First-principles data

compound & space group & functional & effective mass of electrons [mₑ] \\
\hline
Cd2MgO4Zn & R3m & DFT-r2SCAN & 0.18 \\